Computed values

[PBEsol on HSE06 geometries] interface model of monoclinic HfO2(001) on a-SiO2, interstitial H (charge -1; 4.1 Å into the amorphous SiO2 from the interface; nearest its centre are H at 0.0 Å, Si at 1.5 Å and O at 2.5 Å) in a stack (remark: atoms' shifts narrowly missed their lab check; one small model of the interface): defect-induced O 1s BE shift in the initial-state approximation (one atom, 3.5 Å from the defect center) = -0.13 eV, defect-induced Si 2p BE shift in the initial-state approximation (one atom, 3.6 Å from the defect center) = -0.05 eV, defect-induced Si 2p BE shift in the initial-state approximation (one atom, 3.7 Å from the defect center) = -0.26 eV, defect-induced O 1s BE shift in the initial-state approximation (one atom, 3.8 Å from the defect center) = -0.09 eV, defect-induced O 1s BE shift in the initial-state approximation (one atom, 3.9 Å from the defect center) = -0.02 eV, defect-induced O 1s BE shift in the initial-state approximation (one atom, 4.0 Å from the defect center) = 0.04 eV
[PBEsol on HSE06 geometries] amorphous SiO2 on amorphous InGaZnO4, interstitial O (charge -2; 3.6 Å into the amorphous InGaZnO4 from the interface; nearest its centre are O at 0.0 Å, Zn at 2.1 Å and In at 2.1 Å) in a stack (remark: atoms' shifts narrowly missed their lab check; one small model of the interface; includes a wider rearrangement of the stack): initial-state O 1s core-electron binding energy shift (ΔCEBE) induced by the defect on one atom lying 2.8 Å from its centre, the 3rd of 4 classes at that radius from highest to lowest value = -0.82 eV, initial-state O 1s core-level shift (CLS) in binding energy due to the defect for a single atom at 2.8 Å from its centre (2nd highest in value of 4 inequivalent sites there) = -0.71 eV, defect-induced initial-state O 1s binding-energy shift for one atom 2.8 Å from the defect center (highest value among 4 site types at that distance) = -0.30 eV, defect-induced Ga 2p BE shift in the initial-state approximation (one atom, 3.0 Å from the defect center) = -0.60 eV, defect-induced O 1s BE shift in the initial-state approximation (one atom, 3.0 Å from the defect center) = -0.69 eV, defect-induced O 1s BE shift in the initial-state approximation (one atom, 3.1 Å from the defect center) = -0.35 eV